First-principles data

Q: What does DD-r2SCANH with spin-orbit coupling give for rhombohedral NaO3Ta in R3c?
A: The theoretical band gap is 5.09 eV.
Experimentally, NaO3Ta (orthorhombic perovskite, Pnma) has a band gap of 4.0 eV.

Task: estimate the r²SCAN result for the (110) surface of tetragonal GaO6TaTi in P4_2nm.
Answer: surface energy 0.83 J/m2

Q: What does r2SCAN+U give for monoclinic FeMn2O3 in P2?
A: The density is 5.51 g/cm³ and the energy above competing phases is 18 meV/atom.

Task: estimate the r2SCAN+rVV10 result for orthorhombic InNS2Zn2 in Cmc2_1.
Answer: volume 17.9 Å³/atom